formula; symmetry; case; measured; method; remark; result
Heusler Pd2HfAl; -; -; -; r2SCAN-L; -; formation enthalpy -0.76 eV/atom
CsTmCdTe3; No. 63; r2SCAN+rVV10 optimized structure; band gap 2.01 eV (orthorhombic); HISS; 4f levels left out; calculated band gap 2.46 eV
ThO2; Fm-3m; -; a = 5.597 Å (cubic); BEEF-vdW; -; unit cell dimension a 5.640 Å
Bi2ZnB2O7; No. 32; -; -; LAK; -; formation enthalpy -1.95 eV/atom